DFT results

We ran r2SCAN0 on Li$_3$AlF$_6$ (No. 12) and found that its computed minimum direct energy gap is 12.18 eV, its density ρ is 2.89 g cm⁻³ and its E$_{hull}$ (compound itself excluded from the hull) is 48 meV per atom.
We ran DFT (r2SCAN) on CuZnO$_2$ (No. 12) and found that its computed minimum direct energy gap is 1.51 eV.
We ran DFT (r2SCAN) on NbOF (No. 14) and found that its computed minimum direct energy gap is 0.59 eV.
We ran hybrid DFT (HSE06) on Zn$_2$SiO$_4$-II and found that its computed minimum direct energy gap is 4.76 eV, its density ρ is 4.63 g cm⁻³ and its E$_{hull}$ (compound itself excluded from the hull) is 26 meV per atom. Experimentally, Zn2SiO4 (willemite, R-3) has a band gap of 5.4 eV and a density of 4 g/cm³ (specific gravity of mineral).
We ran DFT (r2SCAN) on BiVO4 (C2) and found that its computed minimum direct energy gap is 0.72 eV.
When Gd$_2$MnCrO$_6$ (No. 14) is calculated with r2SCAN+U, the computed minimum direct energy gap is 1.04 eV.
We ran r2SCANh on NaLiGa$_2$Te$_4$ (No. 82) and found that its computed minimum direct energy gap is 2.61 eV, its computed band gap with SOC is 2.35 eV, its density ρ is 4.39 g cm⁻³ and its E$_{hull}$ (compound itself excluded from the hull) is 18 meV per atom.
When Rb$_2$CuVO$_4$ (No. 14) is calculated with DFT (r2SCAN), the computed minimum direct energy gap is 2.69 eV.